Calculated properties

Task: estimate the r2SCAN+U result for EuPd2 (Fd-3m).
Answer: mean spins with what they induce (Eu) 7.08 μB

Task: estimate the r²SCAN result for Cl8 Fe2 Rb1 (C2/m).
Answer: mean spins with what they induce (Fe) 4.48 μB